At the r2SCAN+rVV10 level, a free-standing rock-salt (Fm-3m) MgO(100) slab with 8 cation layers (2×2 cell, with 2 NH3 taken up on each face per 35 Å² cell) (remark: not checked against measurements) shows a surface excess stress parallel to the cell edge of length 5.92 Å (positive values indicate tension) of 2.49 N/m, a surface stress perpendicular to the 5.92 Å cell edge (tensile positive) of 2.49 N/m and a magnitude of the surface shear stress along the 5.92 Å cell edge of 0.00 N/m.